Relaxed structures from a DFT study of an In vacancy near the interface of HfO2 on In-terminated InAs(001)

They can include metastable forms and reference structures, such as a clean host or a free molecule. Learned potentials proposed many of the starting structures, and made any amorphous part.

A periodic cell (As40H2Hf42In47O95, charge +2, net moment 1 μB), relaxed in HSE06:
226
Lattice="12.2171 0 0 0 12.2171 0 -0.5656 0.4822 28.2393" pbc="T T T"
O 0.878 0.703 0.042
In 11.978 2.735 0.191
In 5.869 3.262 0.17
In 8.494 6.88 0.413
In 9.287 11.88 0.432
In 2.84 0.118 0.76
In 2.725 6.624 0.772
As 1.226 4.624 1.649
As 10.575 8.001 1.572
As 10.34 1.62 1.841
As 7.275 4.897 1.758
As 7.334 10.804 1.787
As 4.469 8.108 1.93
As 4.517 1.738 1.968
As 1.281 10.652 2.085
In 11.528 5.938 2.822
In 11.992 0.161 3.327
In 2.834 3.283 3.313
In 8.796 3.276 3.266
In 8.935 9.261 3.255
In 5.938 0.13 3.42
In 5.801 6.375 3.382
In 2.801 9.205 3.672
As 1.333 1.703 4.812
As 10.42 4.72 4.832
As 10.37 10.899 4.807
As 7.387 1.76 4.902
As 7.428 7.822 4.865
As 4.245 4.882 4.995
As 4.407 10.866 4.973
In -0.122 3.269 6.323
In 8.924 6.29 6.348
As 2.785 6.412 6.324
In 2.871 0.231 6.368
In 8.924 0.229 6.419
In 5.856 3.278 6.442
In 5.926 9.326 6.432
In 11.751 9.625 6.59
As 1.467 4.865 7.841
As 4.337 7.647 7.842
As 4.36 1.719 7.939
As 10.575 1.719 7.865
As 7.444 4.771 7.908
As 10.51 7.748 7.887
As 1.407 10.846 7.891
As 7.482 10.825 7.97
In 9.027 3.24 9.36
In 2.867 9.231 9.438
In -0.184 12.347 9.416
In 5.887 12.363 9.413
In 2.886 3.272 9.468
In 5.9 6.222 9.48
In -0.125 6.33 9.473
In 9.008 9.261 9.508
As 7.465 1.719 10.8
As 1.298 1.708 10.888
As 10.466 4.814 10.916
As 4.42 10.77 10.92
As 4.316 4.832 11.041
As 7.405 7.77 11.009
As 10.65 10.718 10.968
As 1.339 7.84 11.066
In 8.929 12.254 12.194
In 6.001 3.287 12.333
In 2.835 12.34 12.344
In 11.934 3.205 12.388
In 8.938 6.273 12.582
In 5.969 9.354 12.602
In 2.799 6.345 12.677
In -0.024 9.375 12.779
As 4.502 1.647 13.652
As 10.227 1.689 13.71
As 7.742 10.775 13.94
As 1.258 4.589 14.011
As 7.359 4.691 14.11
As 10.588 7.647 14.148
As 4.313 7.96 14.173
As 1.515 11.074 14.218
In 6.019 12.342 15.109
In 3.111 3.16 15.22
In 11.812 0.436 15.303
In 8.54 2.728 15.489
In 11.538 5.538 15.504
In 5.608 6.091 15.482
In 9.481 9.37 15.787
In 3.24 9.733 15.945
O 3.936 4.901 16.04
O 11.092 10.799 16.025
O 10.098 4.135 16.098
O 5.14 10.826 16.212
O 6.686 1.699 16.413
O 2.71 1.727 16.588
O -0.15 1.982 16.78
H 8.157 9.337 16.878
O 9.418 1.72 17.174
O 1.577 9.284 17.297
O 10.875 8.377 17.539
O 5.63 6.338 17.622
O 8.439 6.56 17.64
O 11.787 5.388 17.669
Hf -0.25 10.143 17.736
Hf 10.712 3.236 17.814
O 4.131 9.067 17.801
Hf 1.457 1.709 18.017
Hf 3.873 5.304 18.055
Hf 5.68 10.377 18.172
Hf 5.847 1.828 18.255
O 4.703 3.375 18.297
O 0.789 11.955 18.294
O 2.285 3.934 18.537
Hf 10.238 6.73 18.488
O 7.535 11.409 18.515
O 4.916 12.302 18.484
O 10.114 10.904 18.594
O 2.298 6.552 18.674
Hf 9.079 0.509 18.787
Hf 7.085 6.825 18.98
O 6.915 8.899 18.981
O 9.744 4.604 19.123
Hf 2.583 8.692 19.077
O 7.559 2.045 19.245
O 0.11 3.106 19.187
Hf 0.779 5.177 19.422
O 10.031 2.137 19.628
O 2.606 1.319 19.667
O 0.465 9.625 19.666
Hf 8.635 9.978 19.717
O 2.898 10.609 19.75
O 9.02 7.791 19.853
O 4.357 5.144 20.03
O 11.753 6.874 19.953
O 7.242 5.098 20.074
Hf 3.489 3.238 20.209
O 4.325 7.938 20.185
O 5.338 10.473 20.232
Hf 8.467 3.518 20.303
O 5.059 1.909 20.408
Hf 1.219 11.509 20.401
Hf 4.237 12.146 20.445
O 11.731 12.536 20.581
O 9.003 11.861 20.726
O 2.14 4.913 20.975
Hf 11.529 2.389 21.095
O 1.827 7.862 21.093
O 10.214 9.546 21.229
Hf -0.069 8.423 21.251
O -0.297 4.554 21.387
Hf 3.455 6.526 21.407
O 6.87 7.325 21.462
Hf 5.604 8.924 21.494
O 7.664 9.782 21.694
O 1.205 2.535 21.84
O 2.64 12.19 21.814
O 5.793 12.364 21.903
O 6.967 3.307 22.013
O 9.717 3.257 21.972
O 8.87 5.876 22.048
Hf 8.865 7.972 22.003
Hf 10.559 11.522 22.075
O 0.389 10.458 22.161
O 3.723 2.91 22.256
Hf 6.894 5.325 22.309
O 4.99 5.629 22.512
Hf 5.509 1.982 22.582
O 10.849 7.464 22.645
O 11.149 1.182 22.697
Hf 10.551 5.108 22.801
O 4.215 8.073 22.778
Hf 1.406 4.478 22.865
Hf 2.319 1.471 23.209
O 5.571 10.12 23.229
Hf 7.133 11.42 23.157
O 2.718 5.899 23.301
O 9.021 12.25 23.423
O 0.071 5.639 23.825
Hf 9.822 1.954 23.979
O 8.594 8.073 23.971
O 10.833 10.624 24.046
O 4.077 1.075 24.1
O 6.691 1.082 24.083
O 11.064 3.529 24.13
O 1.007 0.438 24.338
O 1.876 3.18 24.312
O 6.869 5.358 24.333
Hf 0.719 10.606 24.348
Hf 4.505 6.174 24.417
Hf 4.25 9.276 24.551
O 9.82 5.756 24.685
O 0.377 8.605 24.7
O 2.731 10.599 24.7
Hf 10.584 7.85 24.791
O 8.377 3.031 24.906
O 7.732 10.543 24.966
O 5.747 7.84 25.056
O 3.178 7.67 25.267
O 4.126 4.576 25.429
O 10.626 0.953 25.522
Hf 9.591 11.208 25.634
Hf 11.575 4.83 25.705
Hf 7.472 8.587 25.71
Hf 6.994 1.833 25.947
Hf 8.236 4.892 25.858
O 9.679 9.142 26.034
Hf 3.898 12.291 25.992
Hf 1.334 7.39 26.095
O 5.006 10.468 26.062
O 1.36 5.36 26.181
O 11.524 6.839 26.237
Hf 0.344 1.018 26.27
Hf 2.53 3.694 26.273
O 0.235 11.132 26.313
O 2.414 1.468 26.48
O 0.253 3.132 26.575
O 8.055 6.758 26.64
O 8.206 0.497 26.654
O 5.268 1.289 26.7
O 6.892 3.654 26.974
O 10.036 4.35 26.976
H 2.871 6.728 27.445
O 0.978 8.478 27.748
O 6.873 8.913 27.659
O 10.079 11.17 27.669
O 3.489 11.535 27.879
O 3.354 4.055 27.99
In -0.365 10.093 28.136
In 5.151 10.141 28.197

A periodic cell (As40H2Hf42In47O95, charge -1), relaxed in HSE06:
226
Lattice="12.2171 0 0 0 12.2171 0 -0.5656 0.4822 28.2393" pbc="T T T"
In 5.759 9.637 0.001
O 0.967 0.689 0.067
In 12.099 2.704 0.291
In 5.896 3.198 0.261
In 8.581 6.853 0.446
In 9.306 11.868 0.466
In 2.756 6.524 0.782
In 2.867 0.027 0.863
As 10.685 7.912 1.616
As 1.236 4.592 1.733
As 7.314 4.865 1.769
As 7.371 10.783 1.829
As 10.399 1.573 1.871
As 4.53 8.021 1.878
As 4.574 1.617 2.042
As 1.301 10.582 2.122
In 11.895 6.145 3.223
In 2.852 3.18 3.317
In 8.838 3.246 3.283
In 9.06 9.252 3.256
In 11.997 0.068 3.418
In 5.866 6.351 3.437
In 2.979 9.241 3.62
In 5.959 12.228 3.584
As 10.436 4.671 4.833
As 7.539 7.801 4.829
As 1.383 1.595 4.86
As 7.427 1.732 4.94
As 4.195 4.827 4.935
As 1.35 7.536 4.905
As 10.472 10.779 4.928
As 4.535 10.655 5.188
In 12.056 3.171 6.302
In 8.993 0.18 6.445
In 8.913 6.202 6.38
In 12.074 9.242 6.433
In 5.874 3.302 6.464
As 2.868 6.326 6.456
In 2.884 12.281 6.452
In 6.02 8.925 6.743
As 1.353 4.834 7.773
As 4.335 1.719 7.924
As 10.559 1.718 7.916
As 10.444 7.773 7.896
As 7.222 4.973 7.981
As 1.49 10.638 7.987
As 7.489 10.854 7.957
In 5.444 7.094 9.056
In 8.9 3.346 9.28
In 2.905 3.366 9.434
In -0.188 6.372 9.445
In -0.116 12.281 9.37
In 5.88 12.368 9.402
In 3.123 8.942 9.499
In 8.994 9.324 9.511
As 1.292 1.755 10.835
As 7.431 1.777 10.778
As 4.39 5.072 10.817
As 10.411 4.828 10.889
As 7.328 7.821 10.936
As 4.39 10.827 10.957
As 10.658 10.756 10.985
As 1.281 7.854 11.087
In 8.951 12.345 12.139
In 5.938 3.432 12.198
In 11.91 3.232 12.34
In 2.816 12.415 12.329
In 8.868 6.319 12.507
In 2.785 6.314 12.579
In 5.963 9.392 12.564
In -0.054 9.377 12.778
As 4.484 1.763 13.603
As 10.234 1.721 13.725
As 7.692 10.904 13.894
As 1.209 4.625 14
As 7.32 4.713 14.078
As 10.498 7.69 14.146
As 4.288 7.97 14.138
As 1.518 11.093 14.206
In 5.943 12.42 15.093
In 3.054 3.194 15.2
In 11.83 0.439 15.286
In 8.519 2.757 15.472
In 11.477 5.577 15.49
In 5.572 6.109 15.459
In 9.337 9.559 15.597
In 3.242 9.733 15.916
O 11.056 10.817 16.026
O 10.067 4.151 16.121
O 3.91 4.912 16.058
O 5.14 10.862 16.216
O 6.662 1.725 16.433
O 2.699 1.751 16.586
O -0.164 1.982 16.795
H 8.253 9.338 16.919
O 9.393 1.733 17.184
O 1.579 9.291 17.294
O 5.623 6.338 17.629
O 10.937 8.348 17.608
O 11.778 5.377 17.682
O 8.438 6.543 17.661
Hf -0.281 10.111 17.714
Hf 10.703 3.236 17.815
O 4.132 9.078 17.797
Hf 1.452 1.705 18.019
Hf 3.87 5.304 18.06
Hf 5.679 10.385 18.166
Hf 5.845 1.832 18.271
O 4.7 3.378 18.322
O 0.793 11.957 18.306
Hf 10.242 6.728 18.501
O 7.536 11.409 18.521
O 4.914 12.305 18.497
O 2.282 3.935 18.55
O 10.119 10.908 18.606
O 2.295 6.555 18.682
Hf 9.08 0.509 18.789
Hf 7.079 6.818 18.984
O 6.914 8.897 18.977
O 9.744 4.591 19.148
Hf 2.58 8.696 19.063
O 0.107 3.101 19.199
O 7.555 2.038 19.267
Hf 0.771 5.169 19.427
O 10.031 2.126 19.64
O 2.611 1.323 19.668
O 0.467 9.621 19.663
Hf 8.638 9.973 19.715
O 2.903 10.603 19.757
O 9.016 7.79 19.865
O 4.351 5.145 20.043
O 11.753 6.854 19.979
O 7.238 5.09 20.083
Hf 3.483 3.237 20.224
O 4.328 7.937 20.189
O 5.342 10.471 20.234
Hf 8.466 3.513 20.318
O 5.053 1.903 20.429
Hf 1.213 11.5 20.388
Hf 4.235 12.141 20.457
O 11.732 12.53 20.596
O 9.007 11.852 20.731
O 2.135 4.912 20.984
Hf 11.528 2.385 21.105
O 1.829 7.865 21.1
O 10.214 9.54 21.236
Hf -0.066 8.423 21.254
O -0.295 4.54 21.404
Hf 3.452 6.526 21.411
O 6.87 7.321 21.477
Hf 5.606 8.921 21.499
O 7.665 9.776 21.699
O 1.207 2.523 21.85
O 2.634 12.187 21.813
O 5.797 12.352 21.912
O 6.96 3.3 22.03
O 9.716 3.252 21.982
Hf 8.867 7.967 22.013
O 8.871 5.867 22.054
Hf 10.563 11.513 22.085
O 0.387 10.443 22.166
O 3.719 2.909 22.27
Hf 6.895 5.317 22.329
O 4.99 5.623 22.512
Hf 5.501 1.967 22.598
O 11.148 1.177 22.706
O 10.854 7.456 22.651
Hf 10.549 5.095 22.817
O 4.221 8.067 22.783
Hf 1.408 4.469 22.877
Hf 2.312 1.453 23.231
O 5.574 10.11 23.241
Hf 7.138 11.411 23.179
O 2.72 5.892 23.305
O 9.024 12.243 23.424
O 0.072 5.622 23.843
Hf 9.834 1.931 24.01
O 8.602 8.062 23.979
O 4.082 1.056 24.09
O 6.692 1.062 24.095
O 11.065 3.512 24.141
O 10.837 10.615 24.056
O 1.871 3.168 24.316
O 6.849 5.346 24.344
O 0.995 12.627 24.343
Hf 4.519 6.155 24.423
Hf 0.716 10.582 24.377
Hf 4.261 9.257 24.571
O 9.818 5.741 24.686
O 0.382 8.576 24.711
O 2.74 10.583 24.715
Hf 10.591 7.821 24.801
O 8.372 3.012 24.899
O 7.748 10.527 24.98
O 5.756 7.823 25.07
O 3.186 7.649 25.269
O 4.114 4.558 25.42
O 10.642 0.927 25.54
Hf 11.562 4.796 25.732
Hf 7.483 8.566 25.74
Hf 9.608 11.188 25.67
Hf 8.245 4.862 25.896
Hf 7.005 1.81 25.964
O 9.694 9.117 26.046
Hf 3.901 12.255 26.012
Hf 1.345 7.349 26.108
O 5.021 10.429 26.084
O 1.354 5.317 26.207
O 11.527 6.811 26.248
Hf 0.364 0.977 26.311
Hf 2.539 3.658 26.284
O 0.232 11.089 26.334
O 2.421 1.446 26.421
O 0.238 3.095 26.595
O 8.069 6.738 26.645
O 8.225 0.478 26.665
O 5.28 1.248 26.696
O 6.9 3.618 26.987
O 10.006 4.341 26.961
H 2.89 6.673 27.434
O 6.925 8.891 27.679
O 10.097 11.156 27.686
O 1.015 8.423 27.753
O 3.5 11.515 27.883
O 3.397 3.959 27.988
In -0.394 9.989 28.197

A periodic cell (As80H4Hf84In95O190, charge +3), relaxed in HSE06:
453
Lattice="12.2171 12.2171 0 -12.2171 12.2171 0 -0.5656 0.4822 28.2393" pbc="T T T"
O -11.377 12.967 0.028
O 0.88 12.906 0.051
In -0.243 2.72 0.185
In -0.22 15.018 0.234
In -6.332 15.529 0.2
In 5.891 15.47 0.191
In -3.703 6.869 0.401
In -2.921 11.897 0.443
In 9.308 11.892 0.446
In -3.634 19.116 0.425
In 2.845 12.343 0.692
In -9.351 12.408 0.686
In 2.685 6.584 0.77
In 2.72 18.762 0.766
As -1.643 7.995 1.58
As -1.569 20.174 1.615
As 1.217 4.605 1.686
As -4.884 4.885 1.739
As 1.191 16.859 1.729
As 4.575 7.978 1.829
As -4.876 10.821 1.782
As 7.37 10.797 1.803
As -4.903 17.144 1.766
As -7.713 8.036 1.864
As -1.852 13.838 1.851
As 10.37 13.827 1.872
As 4.547 13.886 1.931
As -7.671 13.97 1.961
As 1.344 22.956 2.001
As 1.227 10.657 2.07
In -0.711 5.923 2.83
In 3.237 9.653 3.233
In 2.895 15.48 3.234
In -0.324 18.456 3.218
In 2.85 3.254 3.335
In -3.293 9.27 3.257
In 9.04 9.287 3.252
In -3.371 15.527 3.269
In 8.826 15.481 3.272
In -6.279 12.349 3.432
In 12.003 12.328 3.354
In -0.211 12.423 3.391
In 6.023 12.379 3.43
In 5.842 18.552 3.364
In 5.872 6.347 3.464
In 2.882 21.51 3.498
As 1.353 1.672 4.826
As -1.861 10.914 4.814
As 1.349 13.974 4.817
As -1.778 16.947 4.826
As 1.27 19.908 4.829
As -1.791 4.727 4.856
As -4.794 7.827 4.862
As 7.517 7.814 4.872
As 10.455 10.835 4.877
As -4.818 13.986 4.882
As 7.461 13.957 4.934
As 4.323 17.003 4.856
As 4.26 4.854 5.028
As -7.8 10.851 4.967
As 4.498 10.926 5.064
In -0.112 3.241 6.317
In -0.196 21.5 6.347
In -3.328 6.281 6.358
As 2.802 6.37 6.363
In 5.991 9.252 6.447
In -9.37 12.38 6.409
In 8.995 12.38 6.418
In -3.328 12.45 6.43
In 2.823 12.485 6.388
In -0.201 15.461 6.361
In 5.856 15.484 6.381
In -3.235 18.474 6.404
In 2.791 18.477 6.419
In -6.285 9.328 6.464
In -6.342 15.457 6.463
In -0.57 9.671 6.672
As -1.643 1.724 7.878
As 1.478 4.848 7.851
As 4.347 7.625 7.865
As -1.744 7.734 7.918
As 1.394 10.83 7.895
As -7.86 13.905 7.941
As -1.68 13.889 7.893
As 4.346 13.961 7.935
As -4.779 16.974 7.927
As 7.396 16.993 7.912
As -1.712 19.998 7.913
As 4.366 19.996 7.912
As 1.35 23.012 7.883
As -4.734 10.831 7.984
As 7.476 10.824 7.978
As 1.271 16.977 7.961
In -3.216 3.25 9.342
In 2.872 9.228 9.446
In -0.191 12.337 9.44
In -6.336 12.352 9.439
In 5.876 12.379 9.394
In -3.201 15.445 9.385
In -0.177 24.533 9.387
In -0.125 6.33 9.478
In -3.239 9.258 9.538
In -9.314 15.463 9.48
In 2.82 15.48 9.478
In -6.302 18.424 9.511
In -0.216 18.534 9.515
In 5.864 18.502 9.473
In -3.199 21.479 9.502
In 2.874 21.515 9.466
As -4.758 13.922 10.827
As 7.462 13.933 10.8
As 1.288 1.695 10.883
As -1.755 4.809 10.911
As 4.427 10.771 10.919
As 1.292 13.89 10.932
As -4.813 7.758 11.046
As -1.566 10.696 10.988
As -7.798 10.796 10.982
As -1.799 17.015 10.978
As 4.302 17.045 11.019
As -4.804 19.991 11.022
As -1.565 22.936 10.976
As 4.317 4.818 11.058
As 1.342 7.834 11.072
As 1.33 20.054 11.051
In -3.268 12.255 12.209
In 8.95 12.267 12.191
In 5.988 15.511 12.315
In -0.278 3.205 12.378
In 2.835 12.312 12.366
In -9.392 12.36 12.373
In -0.285 15.421 12.405
In -6.211 15.499 12.355
In -3.263 6.271 12.594
In -6.264 9.335 12.622
In 5.958 9.333 12.598
In -3.296 18.492 12.617
In 2.801 6.336 12.684
In 2.791 18.561 12.652
In -0.029 9.354 12.792
In -0.021 21.571 12.766
As 4.499 13.863 13.649
As -7.722 13.876 13.679
As -1.986 13.907 13.735
As 10.234 13.918 13.72
As -4.493 10.784 13.944
As 7.72 10.791 13.923
As 1.25 4.591 14.02
As 1.256 16.816 14.022
As -4.864 16.904 14.139
As 7.359 16.899 14.106
As -1.634 7.654 14.177
As -7.919 7.945 14.189
As 4.307 7.957 14.188
As 1.51 11.046 14.236
As -10.713 11.057 14.224
As -1.637 19.876 14.168
In -6.212 12.349 15.128
In 6.003 12.348 15.12
In -9.117 15.384 15.239
In 3.101 15.371 15.219
In -0.4 0.43 15.304
In -0.4 12.645 15.315
In -0.681 5.54 15.52
In -3.678 14.941 15.506
In 8.539 14.947 15.495
In -0.686 17.759 15.516
In -6.615 18.303 15.497
In 5.607 18.295 15.484
In -2.793 9.44 15.723
In -2.794 21.658 15.711
In -8.981 9.726 15.949
In 3.236 9.726 15.958
O -1.139 10.797 16.037
O -1.145 23.02 16.033
O -2.121 4.136 16.112
O 3.921 4.909 16.058
O -2.12 16.348 16.115
O 3.938 17.102 16.051
O -7.074 10.819 16.224
O 5.143 10.821 16.223
O -5.528 13.911 16.433
O 6.683 13.912 16.426
O -9.512 13.94 16.598
O 2.711 13.937 16.593
O -0.153 1.975 16.788
O -0.148 14.194 16.791
H -4.012 9.31 16.928
H 8.197 9.321 16.911
O -2.798 13.931 17.19
O 9.413 13.936 17.182
O 1.577 9.275 17.31
O 1.577 21.492 17.302
O 5.629 6.334 17.636
O -1.318 8.359 17.573
O 5.631 18.543 17.629
O -1.318 20.576 17.57
O -0.428 5.378 17.684
O -3.776 6.546 17.654
Hf -0.264 10.118 17.74
O -0.427 17.593 17.683
O -3.776 18.76 17.655
Hf -0.266 22.334 17.732
Hf -1.504 3.229 17.822
O -8.085 9.059 17.806
O 4.131 9.06 17.81
Hf -1.502 15.446 17.826
Hf -10.765 13.909 18.026
Hf 1.46 13.916 18.024
Hf 3.871 5.304 18.07
Hf 3.875 17.511 18.061
Hf -6.537 10.369 18.18
Hf 5.683 10.37 18.18
O -11.425 11.944 18.3
O 0.793 11.948 18.303
Hf -6.371 14.042 18.271
Hf 5.848 14.037 18.266
O -7.515 15.589 18.307
O 4.703 15.583 18.311
Hf -1.975 6.725 18.501
O -4.679 11.398 18.523
O 7.538 11.4 18.518
O -7.298 12.296 18.492
O 4.917 12.294 18.494
O 2.287 16.141 18.547
Hf -1.974 18.941 18.498
O 2.286 3.933 18.551
O -2.098 10.901 18.61
O 10.119 10.899 18.604
O 2.297 6.549 18.691
O 2.3 18.76 18.683
Hf -3.137 12.719 18.8
Hf 9.081 12.718 18.793
Hf -5.133 6.815 18.987
O -5.305 8.889 18.991
O 6.915 8.89 18.99
Hf -5.128 19.032 18.991
O -2.47 4.592 19.138
Hf 2.582 8.686 19.086
O -2.47 16.808 19.14
Hf 2.582 20.901 19.078
O 0.113 3.094 19.196
O 0.113 15.313 19.2
O -4.656 14.254 19.26
O 7.56 14.251 19.257
Hf 0.778 5.168 19.436
Hf 0.779 17.385 19.432
O -2.184 2.125 19.637
O -2.184 14.344 19.644
O 0.468 9.619 19.676
Hf -3.579 9.968 19.721
Hf 8.641 9.968 19.719
O -9.607 13.529 19.673
O 2.607 13.526 19.677
O 0.467 21.832 19.669
O -9.314 10.599 19.753
O 2.903 10.6 19.762
O -3.197 7.785 19.864
O -3.195 20 19.862
O 4.358 5.137 20.044
O -0.463 6.863 19.973
O 4.358 17.352 20.039
O -0.461 19.076 19.97
O -4.973 5.087 20.083
O -4.974 17.304 20.085
O -7.887 7.928 20.189
O 4.328 7.93 20.194
O -6.877 10.467 20.241
O 5.343 10.466 20.24
Hf -8.73 15.449 20.218
Hf 3.488 15.448 20.22
Hf -3.747 15.726 20.316
Hf 8.47 15.724 20.311
Hf -10.998 11.495 20.398
Hf 1.22 11.504 20.398
O -7.158 14.12 20.417
O 5.058 14.118 20.421
Hf -7.98 12.139 20.452
Hf 4.238 12.137 20.456
O -0.485 12.529 20.592
O 11.736 12.529 20.586
O -3.216 11.852 20.738
O 9.005 11.851 20.729
O 2.142 4.909 20.988
O 2.142 17.121 20.986
Hf -0.681 2.38 21.101
O 1.831 7.86 21.107
Hf -0.684 14.598 21.106
O 1.832 20.073 21.099
O -2 9.538 21.238
O -1.999 21.754 21.235
Hf -0.064 8.418 21.261
Hf -0.063 20.634 21.259
O -0.292 4.541 21.393
Hf 3.458 6.519 21.417
O -0.292 16.757 21.4
Hf 3.457 18.735 21.411
O -5.343 7.316 21.472
Hf -6.61 8.915 21.497
Hf 5.611 8.915 21.498
O -5.341 19.533 21.471
O -4.55 9.773 21.699
O 7.67 9.773 21.698
O 1.214 2.53 21.843
O -9.576 12.178 21.817
O 2.64 12.181 21.823
O 1.211 14.744 21.848
O -6.423 12.358 21.91
O 5.795 12.355 21.911
O -2.497 3.245 21.981
Hf -3.349 7.965 22.011
O -5.247 15.517 22.026
O -2.498 15.462 21.988
O 6.97 15.514 22.021
Hf -3.346 20.181 22.009
O -3.343 5.868 22.055
Hf -1.654 11.515 22.083
Hf 10.565 11.515 22.078
O -3.341 18.083 22.054
O 0.392 10.454 22.171
O 0.392 22.666 22.167
Hf -5.32 5.317 22.314
O -8.491 15.123 22.265
O 3.725 15.121 22.269
Hf -5.317 17.535 22.321
O -7.221 17.837 22.518
O 4.993 17.838 22.517
Hf -6.706 14.192 22.592
Hf 5.512 14.191 22.588
O -1.052 1.173 22.706
O -1.365 7.457 22.655
O -1.058 13.391 22.71
O -1.363 19.672 22.652
Hf -1.659 5.103 22.805
O -7.999 8.065 22.78
O 4.224 8.064 22.786
Hf -1.661 17.317 22.811
Hf 1.416 4.467 22.877
Hf 1.412 16.684 22.878
O -6.64 10.112 23.234
O 5.579 10.11 23.232
Hf -5.08 11.415 23.159
Hf 7.141 11.413 23.161
Hf -9.892 13.676 23.21
Hf 2.321 13.678 23.216
O 2.728 5.888 23.313
O 2.722 18.107 23.307
O -3.192 12.246 23.428
O 9.024 12.254 23.411
O 0.08 5.634 23.828
O 0.077 17.847 23.833
O -3.615 8.072 23.98
Hf -2.399 14.169 23.979
Hf 9.82 14.17 23.968
O -3.614 20.282 23.976
O -1.381 22.844 24.048
O -1.147 3.524 24.129
O -1.379 10.624 24.052
O -8.139 13.283 24.105
O -5.518 13.296 24.088
O 4.077 13.28 24.109
O 6.695 13.291 24.086
O -1.146 15.736 24.14
O 1.89 3.166 24.32
O -5.345 5.348 24.338
O 1.878 15.383 24.328
O -5.353 17.575 24.346
Hf 4.523 6.159 24.426
Hf 0.722 10.602 24.355
O -11.193 12.65 24.353
O 1.022 12.65 24.363
Hf 4.508 18.38 24.422
Hf 0.717 22.816 24.364
Hf -7.965 9.265 24.554
Hf 4.262 9.263 24.554
O -2.39 5.749 24.688
O 0.381 8.6 24.704
O -9.483 10.588 24.712
O 2.737 10.583 24.713
O -2.392 17.965 24.69
O 0.381 20.816 24.704
Hf -1.631 7.842 24.799
Hf -1.625 20.057 24.797
O -3.837 15.25 24.912
O 8.379 15.241 24.905
O -4.477 10.54 24.97
O 7.748 10.54 24.968
O -6.465 7.829 25.057
O 5.755 7.834 25.07
O 3.19 7.658 25.275
O 3.183 19.877 25.266
O -8.084 16.778 25.431
O 4.127 16.78 25.429
O -1.594 13.167 25.526
O 10.621 13.172 25.519
Hf -2.623 11.209 25.641
Hf -0.634 4.824 25.705
Hf -4.746 8.585 25.712
Hf 7.487 8.582 25.716
Hf 9.604 11.205 25.651
Hf -0.637 17.037 25.713
Hf -3.977 4.881 25.86
Hf -3.973 17.106 25.875
O -2.52 9.143 26.044
Hf -8.311 12.262 25.995
Hf 3.898 12.267 25.987
Hf -5.222 14.05 25.956
Hf 6.997 14.039 25.951
O -2.525 21.352 26.039
Hf 1.345 7.382 26.089
O -7.199 10.447 26.063
O 5.032 10.464 26.052
Hf 1.34 19.599 26.104
O 1.373 5.357 26.176
O -0.686 6.832 26.243
O 1.365 17.564 26.188
O -0.687 19.045 26.24
Hf 2.534 3.685 26.282
O 0.226 11.121 26.318
Hf -11.889 13.227 26.271
Hf 0.329 13.236 26.286
Hf 2.536 15.904 26.287
O 0.216 23.342 26.317
O -9.801 13.664 26.534
O 2.418 13.664 26.521
O 0.27 3.139 26.559
O -4.145 6.757 26.626
O 0.253 15.344 26.599
O -4.147 18.975 26.647
O -4.005 12.716 26.66
O 8.212 12.711 26.664
O -6.944 13.486 26.688
O 5.274 13.473 26.696
O -2.175 4.339 26.975
O -5.322 15.871 26.985
O 6.896 15.859 26.971
O -2.18 16.572 26.985
H 2.876 18.932 27.429
H 2.863 6.717 27.452
O -5.331 8.903 27.661
O 6.919 8.921 27.663
O -2.137 11.173 27.68
O 10.083 11.173 27.674
O 0.981 8.465 27.753
O 0.99 20.677 27.752
O -8.699 11.529 27.883
O 3.499 11.487 27.874
O -8.851 16.286 27.991
O 3.378 16.265 27.995
In -0.398 10.043 28.108
In -7.06 10.123 28.212
In 5.222 10.165 28.181
In -0.39 22.266 28.172
